Calculations on Al2 B4 Hf3 (space group R32, no. 155) with LDA yield a N(E) within ~0.2 eV of EF of 0.126 states/eV per atom.
Calculations on Al5 Pd1 Y1 (space group P4/mmm, no. 123) (lattice fixed to that of YNiAl5) with vdW-DF-cx yield a N(E) within ~0.2 eV of EF of 0.295 states/eV per atom.
With BLYP, we obtain for As1 O6 Pb1 Pt1 (space group P312, no. 149) a N(E) within ~0.2 eV of EF of 0.684 states/eV per atom, a Voigt–Reuss–Hill shear modulus of 43.89 GPa, a VRH Young's modulus of 111.4 GPa, a stiffness matrix element C11 of 207.6 GPa, a stiffness matrix element C12 of 95.57 GPa and a stiffness matrix element C13 of 43.80 GPa.
With r2SCAN+SOC, we obtain for Hf1 Ni5 (space group Cmmm, no. 65) (remark: doubtful: the average over energy may be far from the value at the Fermi level itself, and can even change the other way) a N(E) within ~0.2 eV of EF of 1.003 states/eV per atom.